{"formula": "HfZrAl", "sg": "Ima2, #46", "case": "neutral hafnium antisite on the zirconium site, 24-site supercell", "xc": "DFT-LDA", "electronic density of states near the Fermi level (within about 0.4 eV) [states/eV per atom]": 1.001}
{"formula": "MgMo₄Al", "sg": "C2/m, #12", "case": "neutral aluminum antisite on the magnesium site, 36-site supercell", "xc": "GGA-PBEsol", "average outward displacement of the defect's nearest neighbors [Å]": -0.027, "displacement d_max of the most displaced host atom [Å]": 0.064}
{"formula": "InGaAsP(010) surface", "sg": "Pmc2₁, #26", "case": "film thickness 21.5 Å", "xc": "GGA-PBE", "surface energy per unit area [J/m2]": 0.47}
{"formula": "Ni₃Al₄(001) surface", "sg": "C2/m, #12", "case": "film thickness 9.1 Å", "xc": "SevenNet-l3i5 (machine-learned potential)", "surface energy per unit area [J/m2]": 1.54}
{"formula": "MgZn₂S₂Se(100) surface", "sg": "I4̄m2, #119", "case": "film thickness 8.0 Å", "xc": "HSE06@PBE", "electron affinity (EA) [eV]": 3.43}
{"formula": "MgBr₂ (magnesium dibromide)", "case": "sheet", "xc": "PW91", "electron affinity (EA) [eV]": 2.69}
{"formula": "TaS₂ (tantalum disulphide)", "case": "sheet", "xc": "GGA-PBE", "work function φ [eV]": 5.06}
{"formula": "In₂Ga₄SeS₅", "sg": "Cm, #8", "case": "sheet, 1L", "xc": "PBE+D3(BJ)", "remark": "doubtful", "ionization energy [eV]": 6.08}
{"formula": "InAlN₂(112̄0) surface", "sg": "R3m, #160", "case": "film thickness 6.6 Å", "xc": "LAK", "electron affinity (EA) [eV]": 4.06}
{"formula": "fcc chromium(II) hydride", "case": "substitutional zirconium on the chromium site, on 1 of 8 sublattice sites", "xc": "GGA-PBE", "remark": "not the ground state", "electronic density of states near the Fermi level (within about 0.4 eV) [states/eV per atom]": 0.550, "spin polarization near the Fermi level [%]": 13.19, "cell spin magnetic moment [Bohr magnetons]": 7.474, "highest spin moment of any atom [Bohr magnetons]": 1.465}
{"formula": "Ga₅Sb₂P₂As", "sg": "P1, #1", "xc": "rSCAN", "remark": "doubtful: it includes the strain energy of another functional's geometry", "E_form [eV/atom]": -0.36}
{"formula": "Sn₂SiGe₃", "sg": "P3m1, #156", "case": "substitutional indium on the tin site (next to 3 Ge and 1 Si), on 1 of 8 sublattice sites", "xc": "DFT-LDA", "electronic density of states near the Fermi level (within about 0.4 eV) [states/eV per atom]": 0.138}
{"formula": "HfZrCN", "sg": "R3m", "case": "(11-20) surface, 9.8 Å film", "xc": "GGA-PBEsol", "remark": "doubtful: it includes the strain energy of another functional's geometry", "surface energy per unit area [J/m2]": 3.48}
{"formula": "In2Al3As5", "sg": "Cm", "case": "S substituting for As (site 2 of 3), 1 in 15", "xc": "GGA-PBEsol", "calculated maximum gap around the Fermi energy [eV]": 0.691, "calculated HOMO-LUMO energy gap ΔEHL [eV]": 0.000}
{"formula": "CdBe₄S₃Se₂", "sg": "Cm, #8", "case": "neutral oxygen at an interstitial site, 30-atom cell, chemical potentials of the pure elements", "xc": "MACE-MPA-0 (machine-learned potential)", "formation energy E_f [eV]": -1.25}
{"formula": "Mg4TeSe3", "sg": "R3m", "case": "Br substituting for Se (site 1 of 3), under -3% of biaxial strain in the (0001) plane (on the ordered crystal's own axes), 1 in 12", "xc": "GGA-PBE", "remark": "doubtful", "cell spin magnetic moment [Bohr magnetons]": 0.478, "highest spin moment of any atom [Bohr magnetons]": 0.010}
{"formula": "MnCoPdNi(110) surface", "sg": "Pmm2, #25", "case": "film thickness 4.2 Å", "xc": "r2SCAN meta-GGA", "electronic density of states near the Fermi level (within about 0.2 eV) [states/eV per atom]": 0.664, "spin polarization near the Fermi level [%]": -51.03, "highest spin moment of any atom [Bohr magnetons]": 3.895}
{"formula": "RuNi(101) surface", "sg": "P4/mmm, #123", "case": "film thickness 4.2 Å", "xc": "SevenNet-0 (machine-learned potential)", "surface energy per unit area [J/m2]": 1.78}
{"formula": "Sn₂ZrPtS₄Se₄", "case": "neutral vacant tin site in a sheet, 36-site supercell", "xc": "GGA-PBEsol", "electron affinity (EA) [eV]": 5.19}
{"formula": "CrIBr₂", "case": "sheet", "xc": "SevenNet-l3i5 (machine-learned potential)", "remark": "doubtful: the cell and its end members may not have kept one structure", "alloy formation energy referenced to the corresponding CrI₃ and CrBr₃ sheets [meV atom⁻¹]": 3.030}
{"formula": "Li2TaNbO6", "sg": "R-3", "case": "(11-20) surface, 10.4 Å film", "xc": "HSE06@PBE", "remark": "doubtful: the cells may differ in a second way, such as a distortion that only some of them made, so their differences needn't come from the stated change", "electron affinity (EA) [eV]": 2.88}
{"formula": "LaGa₂", "sg": "Cmmm, #65", "case": "neutral oxygen at an interstitial site, -2.4% biaxial (112̄0) strain, 24-atom supercell, Ga-rich conditions", "xc": "GGA-PBEsol", "formation energy E_f [eV]": -3.78}
{"formula": "BiSI (bismuth thioiodide)", "sg": "Pnma, #62", "case": "(010) facet, film thickness 4.2 Å", "xc": "GGA-PBE", "nearest-neighbor distance averaged over all atoms [Å]": 2.766, "z_max − z_min of the slab's atomic positions [Å]": 3.597, "minimum nearest-neighbour distance [Å]": 2.550}
{"formula": "AgSe₃", "sg": "Im3̄m, #229", "xc": "WC", "calculated band gap [eV]": 0.00}